Calculated properties

* solid Fe2(C4H8Se2)(CO)6 (C4H8Se2 has SMILES CC(C[Se-])C[Se-]), crystalline molecular solid, Pnma symmetry, primitive-cell Z = 4: rev-vdW-DF2 ⟨Fe–C⟩ 1.766 Å, ⟨Fe–Se⟩ 2.391 Å, average distance between bridged Fe atoms 2.538 Å, smallest intermolecular O–C separation 3.08 Å, smallest intermolecular O–H separation 2.62 Å, shortest nonbonded O...O distance between molecules 2.94 Å